compound, system, functional, remark, result
bare Cu(111), "reaction [C5H4N]* + Hf(NMe2)4 → NMe2* + [C5H4N]Hf(NMe2)3* (Hf(NMe2)4 = tetrakis(dimethylamido)hafnium) at a full inhibitor layer of pyridine (bound by pyridine → C5H4N* + ½ H2; 4.7 per nm²), 1.48 nm² cell", rev-vdW-DF2//r2SCAN+rVV10, "not checked against measurements; a surface atom is drawn up, over an unknown barrier; from a constrained structure, not a true saddle", transition-state energy (relative to the separated reactants) 2.20 eV; activation barrier (from the adsorbed state) 2.75 eV
H-terminated Si(110) (except at the reaction site), "reaction CH3* + H* → CH4(g) (recombinative desorption) at two top atoms that surface each other across a trough (Si-CH3 and Ge-H), calculated in a cell of 1.25 square nanometers", transition-state theory on HSE06-D3(BJ)//r2SCAN+rVV10 with a ωB97M-V cluster correction, r2SCAN+rVV10 missed its lab check on barriers, "log10 of the rate constant of crossing the barrier in s⁻¹ (from the start of the path, 400 °C) -9.6; log10 of the rate constant of crossing the barrier in s⁻¹ (from the start of the path, 600 °C) -4.4; log10 of the rate constant of crossing the barrier in s⁻¹ (from the start of the path, 800 °C) -1.1; log10 of the rate constant of crossing the barrier in s⁻¹ (from the start of the path, 1000 °C) 1.1"
gas-phase dissociation SiMe(OEt)3 → Si(OEt)3 + CH3, -, r2SCAN-D4//ωB97X-D3(BJ), not checked against measurements, bond dissociation energy at 0 K 3.79 eV
unsupported (111) nanosheet of 5 cation layers taken from the cubic P-43m polymorph of HfO2, "at +3% biaxial strain, bare, held to its symmetry", r2SCAN on r2SCAN+rVV10 geometries, not checked against measurements, energy of the equally strained crystal that it was cut from relative to the bulk monoclinic (P21/c) phase without strain 217.7 meV per cation
scission of surface-bound CCCHCHCCC into surface-bound CCHCHCC and C2 on Ru(0001), -, rev-vdW-DF2, "the barrier may be too low, as DFT didn't follow the whole path", C-C distance in the transition state (breaking bond) 1.99 Å; magnitude of the transition state's imaginary frequency (rigid slab) 257 cm-1; net Bader charge on the adsorbate in the transition state -1.92 e; zero-point correction to the forward barrier -0.08 eV
HBr* → Br* + H* on hexagonal MoSi2(10-11) (Si-terminated), -, harmonic transition-state theory on RPBE//rev-vdW-DF2, -, log10 of the forward rate constant in s⁻¹ (200 °C) 10.5; log10 of the forward rate constant in s⁻¹ (300 °C) 10.7; log10 of the forward rate constant in s⁻¹ (400 °C) 10.9; log10 of the reaction probability per collision from the gas (300 °C) -4.2
a-In–Ga–Zn–O with cation ratio In:Ga:Zn = 5:1:6, "O atom (of a hydroxyl; neighbours Zn at 2.10 Å (which has 4 O), In at 2.25 Å (6 O), In at 2.32 Å (6 O); H at 0.973 Å; 0.97 Å from the defect) at interstitial H (charge +1; as a hydroxyl; nearest metals Zn at 2.3 Å, Zn at 2.5 Å, In at 2.5 Å, In at 2.7 Å and In at 2.9 Å), 1 eV smearing, energy calibration from the experimental ZnO peak position", LAK with a full core hole on r2SCAN geometries, not checked against measurements; a learned potential made the glass, peak cross-section of the O K-edge absorption (1st of 2 peaks) 1.34 Mb; peak cross-section of the O K-edge absorption (2nd of 2 peaks) 1.10 Mb
surface reaction cyclo[C(CH3)(SiCl2)CHCHCHCH](ads) → cyclo[C(CH3)(SiCl)CHCHCHCH](ads) + Cl(ads) on ScSi(010) with Sc/Si termination (cell with c < a < b), -, harmonic transition-state theory on r2SCAN+rVV10//rev-vdW-DF2, the same calculation in rev-vdW-DF2 missed its lab check on barriers, log10 of the forward rate constant in s⁻¹ (200 °C) 9.4; log10 of the forward rate constant in s⁻¹ (300 °C) 10.1; log10 of the forward rate constant in s⁻¹ (400 °C) 10.6
polar orthorhombic (Pca21) Hf0.5Zr0.5O2 with Si on 6.25% of the cation sites, "(111) film at 0% biaxial strain, one quasi-random Hf15Zr15Si2O64 cell, uniform polarization reversal through the tetragonal structure", PBEsol, not checked against measurements; the tetragonal structure is distorted, "switching barrier 26.6 meV per formula unit; energy of the reversed state relative to the start, with the dopants left in place 9.6 meV per formula unit; spontaneous polarization (half the charge switched along c) 45.5 μC/cm²"
"(2,4-dimethylpentadienyl)(ethylcyclopentadienyl)ruthenium adsorbed on bare RuAl(110)", "molecular adsorption, coverage 1.00 nm⁻²", vdW-DF2, "the same calculation in r2SCAN+rVV10 missed its lab check; partly dissociated, with a bond stretched by over 18%", adsorption energy (negative if bound) -0.51 eV
rutile TiO2, "(101) epilayer at 25% of the lattice-matching strain for SnO2, SG P1", r2SCAN+rVV10, not checked against measurements; its symmetry isn't settled, strain energy relative to the stress-free cell 9.1 meV per formula unit; mean in-plane stress (positive if tensile) 3.9 GPa; strain imposed on the film's plane through the basal lattice constant (positive if tensile) 0.89 %; strain imposed on the film's plane through lattice constant c (positive if tensile) 2.12 %
clean (100) surface of TiN, "reaction CF3C2H4SH → C3H4F3S* + H* (by S-H scission, on the surface's metal atoms), lateral cell area 1.16 nm², under 10 Pa of gas", transition-state theory on rev-vdW-DF2//r2SCAN+rVV10, this method missed its lab check on sticking probabilities; a structure isn't fully relaxed; assumes that the H is carried off, "log10 of the net rate per site in s⁻¹, ignoring competing reactions (150 °C) 2.8; log10 of the net rate per site in s⁻¹, ignoring competing reactions (250 °C) 2.1; log10 of the net rate per site in s⁻¹, ignoring competing reactions (350 °C) 1.7; log10 of the net rate per site in s⁻¹, ignoring competing reactions (450 °C) 1.5"